Calculated properties

Within a mean-field microkinetic model on RPBE//rev-vdW-DF2 (worse than guessing on published processes), thermal ALD of ScSi on Sc/Si-terminated ScSi(010) (axes c < a < b) from ScCp2Cl, then Si2Cl6, then H2 (doses: 10 Pa for 2 s then 100 Pa for 10 s then 100 Pa for 10 s, with 5 s purges) (remark: this model missed its lab check; the model has no silicide that is richer in Si; the model has no sink for the precursor's carbon, so any that stays limits growth; some by-products' volatility is assumed; saturation is unsure, as dense layers rebuild the surface; no growth of ScSi; that may be false, as this functional puts deposition too far uphill) is found to have a net Sc GPC at 100 °C of 0.00 atoms/nm², a net Sc GPC at 200 °C of 0.00 atoms/nm², a net Sc GPC at 300 °C of 0.00 atoms/nm² and a net Sc GPC at 400 °C of 0.00 atoms/nm².